α-cristobalite SiO2(101) with 4.9 single silanols per nm², band of the Mo-O stretch of O bonded to Mo (mixed with the Si-O stretch of O bonded to Mo and Si; the lower in wavenumber of 2 such; one mode per cell) at the reacting site after the step O-MoOCl3* + H → O-MoOCl2* + HCl (earlier: MoOCl4 binds at O-H and loses Cl as HCl), 1.6 nm² cell; DFT (PBEsol) (remark: not checked against measurements; the product may have lower forms); IR intensity per cell with the field normal to the surface 370 km/mol
Si on Hf's site near the interface of monoclinic HfO2(001) on amorphous SiO2, d = 1.3 Å from interface 1 into the monoclinic HfO2 layer, site with 7 O nearest neighbours; TASK (remark: one site in one model; a metastable level in HSE06; the same calculation in HSE06 missed its lab check); (+1/0) charge transition level above the VBM of monoclinic HfO2 0.31 eV; (0/-1) charge transition level above the VBM of monoclinic HfO2 5.30 eV; (-1/-2) charge transition level above the VBM of monoclinic HfO2 4.66 eV